Calculated properties

crystal	case	method	remark	result
cleavage of the Si–O bond in Si(OH)$_3$-OH by aqueous H$_3$PO$_4$	4 further explicit waters, etchant at 1 mol/L, associative path	LC-ωPBE-D3(BJ)/SMD//B3LYP-D4	this method missed its lab check; the change with temperature is unreliable	log10 of the pseudo-first-order Eyring rate constant per bond in s⁻¹ at 80 °C and 1 mol/L etchant 1.3; log10 of the pseudo-first-order Eyring rate constant per bond in s⁻¹ at 160 °C and 1 mol/L etchant 1.5
the aqueous cleavage of the Sn-O bond of Sn(CH3)(OH)2-OSn(OH)2CH3 (a cluster model of a tin-oxo resist) by water (helped by NH3)	3 further explicit waters, etchant at 1 mol/L, hydrolysis	r2SCAN-D4/SMD//B3LYP-D4	this method missed its lab check; the change with temperature is unreliable; the metal has fewer neighbors than in many solids, so may react far more easily than its film; the metal may hold too few waters; ωB97M-V's barriers on metals are below measured ones; forms with a further bridge, which can be much lower, were left out	log10 of the pseudo-first-order Eyring rate constant per bond in s⁻¹ at 80 °C and 1 mol/L etchant 8.2
the aqueous cleavage of the Si-P bond of SiF3-PH2 (a cluster model of phosphorus-doped silicon) by HF2⁻	3 further explicit waters, etchant at 1 mol/L, associative path	DLPNO-CCSD(T)/CBS//B3LYP-D4 plus ωB97M-V/SMD solvation	this method missed its lab check; the change with temperature is unreliable; rough, as its top isn't a saddle	log10 of the pseudo-first-order Eyring rate constant per bond in s⁻¹ at 80 °C and 1 mol/L etchant 6.1
silicon nitride wet-etch step in which water, aided by NH$_3$, cleaves the Si-N bond of the model cluster Si(NHSiH$_3$)$_2$(NH$_2$)-NH$_2$ in aqueous solution	3 further explicit waters, etchant at 1 mol/L, associative path	LC-ωPBE-D3(BJ)/SMD//B3LYP-D4	this method missed its lab check; the change with temperature is unreliable; ωB97M-V's Si-N barriers are far below those from measured etch rates	log10 of the pseudo-first-order Eyring rate constant per bond in s⁻¹ at 80 °C and 1 mol/L etchant 1.0
oxidation by aqueous H$_2$O$_2$ of the Si–Si bond in silicon modeled as a Si(SiH$_3$)F$_2$–SiH$_3$ cluster	2 further explicit waters, etchant at 1 mol/L, multistep oxidation	r2SCAN-D4/SMD//B3LYP-D4	this method missed its lab check; the change with temperature is unreliable	log10 of the pseudo-first-order Eyring rate constant per bond in s⁻¹ at 80 °C and 1 mol/L etchant 5.3
H$_3$O⁺-assisted cleavage of the Si–N bond by HF in water for the Si(OH)$_3$-NHSi(CH$_3$)$_3$ cluster model of SiCN	3 further explicit waters, etchant at 1 mol/L, its parts already together, associative path	ωB97M-V/C-PCM//B3LYP-D4	this method missed its lab check; the change with temperature is unreliable; ωB97M-V's Si-N barriers are far below those from measured etch rates	log10 of the per-bond transition state theory rate in s⁻¹ at 80 °C with 1 M preformed etchant complex 8.5
the aqueous cleavage of the Si-N bond of Si(OH)F2-NHSiH3 (a cluster model of silicon nitride) by HO2⁻ (keeping its O-O bond)	3 further explicit waters, etchant at 1 mol/L, associative path	r2SCAN-D4/SMD//B3LYP-D4	this method missed its lab check; the change with temperature is unreliable; a deeper minimum may come first, from which it would be higher; ωB97M-V's Si-N barriers are far below those from measured etch rates	log10 of the pseudo-first-order Eyring rate constant per bond in s⁻¹ at 80 °C and 1 mol/L etchant 7.0
breaking of the In-As bond in a cluster model of InAs, InCl$_2$(H$_2$O)-AsH$_2$, on reaction with H$_3$PO$_4$ in the aqueous phase	3 further explicit waters, etchant at 1 mol/L, a path on which the metal first binds the new group	PBE0-D3(BJ)/SMD//B3LYP-D4	this method missed its lab check; the change with temperature is unreliable; the metal has fewer neighbors than in many solids, so may react far more easily than its film; the metal may hold too few waters; ωB97M-V's barriers on metals are below measured ones	log10 of the pseudo-first-order Eyring rate constant per bond in s⁻¹ at 80 °C and 1 mol/L etchant 1.4; log10 of the pseudo-first-order Eyring rate constant per bond in s⁻¹ at 160 °C and 1 mol/L etchant 2.5
aqueous Ge–Si oxidation reaction between H$_2$O$_2$ and the Ge(SiH$_3$)(OH)$_2$–SiH$_3$ molecular cluster model of SiGe	1 further explicit water, etchant at 1 mol/L, multistep oxidation	DLPNO-CCSD(T)/CBS//B3LYP-D4 plus ωB97M-V/SMD solvation	this method missed its lab check; ωB97M-V's barriers for Ge and SiGe are far above those from measured etch rates	log10 of the pseudo-first-order Eyring rate constant per bond in s⁻¹ at 25 °C and 1 mol/L etchant -4.9
aqueous cleavage of the Si-O bond of Si(OH)2F-OH by F⁻ with NH4⁺	3 further explicit waters, etchant at 1 mol/L, its parts already together, associative path	DLPNO-CCSD(T)/CBS//B3LYP-D4 plus ωB97M-V/SMD solvation	this method missed its lab check; the change with temperature is unreliable	log10 of the per-bond transition state theory rate in s⁻¹ at 80 °C with 1 M preformed etchant complex 4.0
the aqueous cleavage of the Si-H bond of SiH2(GeH3)-H (a cluster model of SiGe) by NH2O⁻	3 further explicit waters, etchant at 1 mol/L, associative path	r2SCAN-D4/SMD//B3LYP-D4	this method missed its lab check; the change with temperature is unreliable	log10 of the pseudo-first-order Eyring rate constant per bond in s⁻¹ at 80 °C and 1 mol/L etchant 2.5
aqueous Si-O scission with F⁻ as the etching species (SiF$_3$-OSiH$_3$ cluster for SiO$_2$)	3 further explicit waters, etchant at 1 mol/L, associative path	ωB97M-V/C-PCM//B3LYP-D4	this method missed its lab check; the change with temperature is unreliable	log10 of the pseudo-first-order Eyring rate constant per bond in s⁻¹ at 80 °C and 1 mol/L etchant 6.1